Simulation summary

freestanding (0001)-oriented α-Al2O3 (corundum structure, R-3c) film 8 cation layers thick, indices for (a, b, c) = (4.8, 4.8, 13.0) Å, 2 H2O(ads) per 20 Å² on each side; PBEsol on r2SCAN+rVV10 geometries (remark: not checked against measurements); total energy referenced to the bulk alpha phase (corundum structure, R-3c) and isolated H2O molecules (T = 0 K): -53.9 meV per cation
amorphous Si3N4, surface groups: 4.3 NH2/nm² + 4.3 NH/nm², reaction [C2H3O2]* + Mo(cht)(CO)3 → [C2H3O2]Mo(cht)(CO)2* + CO (Mo(cht)(CO)3 = tricarbonyl(cycloheptatriene)molybdenum) at a full inhibitor layer of acetic acid (bound by AcOH + NH2* → C2H3O2* + NH3; 4.3 per nm²), 1.16 nm² slab cell, gas phase at 10 Pa; transition-state theory on rev-vdW-DF2//r2SCAN+rVV10 (remark: not checked against measurements; an unconfirmed saddle; its edge-sharing tetrahedra may be unusually reactive; one patch of a glass that a learned potential made; the slab has a lower form; with estimated vibrations); Arrhenius activation energy of the reaction from the adsorbed state at 250 °C: 1.81 eV; log10 of the rate constant from the adsorbed state in s⁻¹ at 250 °C: -4.4; lg(k_rev/s⁻¹), T = 250 °C: 8.9; base-10 logarithm of the reactive sticking coefficient, 250 °C: -16.1
fluorine-modified amorphous InGaZnO4 (bare starting surface, 1.7 substitutions/nm², each replacing one O with 2 F), removal of one surface atom as ZnF2(g), 1.16 nm² supercell; HSE06//r2SCAN+rVV10 (remark: not checked against measurements; an upper bound; one patch of a glass that a learned potential made); minimum removal energy over the sites sampled, any ligands coming from the surface: 3.50 eV
α-cristobalite SiO2(101) with 4.9 single silanols per nm², band of the Si-O stretch of OH bonded to Si (mixed with the motion of the slab's own bonds; the higher in wavenumber of 2 such; one mode per cell) at the reacting site after the step O-SiH2I* + H2O → O-SiH2(OH)* + HI (earlier: SiH2I2 binds at O-H and loses I as HI), 1.6 nm² cell; r2SCAN+rVV10 (remark: the product may have lower forms); mean internuclear distance r of the bonds taking part in the stretch: 1.622 Å; longitudinal interatomic force constant (Cartesian IFC) of the bond: 27.4 eV/Å²; contribution of the assigned motion to the band: 62 %